Computed values

1. amorphous InGaZnO4, O atom (bonded to 1 In, 1 Ga and 1 Zn; 2.82 Å from the defect) at an O vacancy (charge 0; the missing O was bonded to 2 In and 1 Zn; nearest metals In at 1.8 Å, In at 1.8 Å, Zn at 2.9 Å, Zn at 3.4 Å and Ga at 3.6 Å): LAK on r2SCAN geometries (remark: such values missed their lab check; a learned potential made the glass) quadrupole coupling C_Q of ¹⁷O 3.69 MHz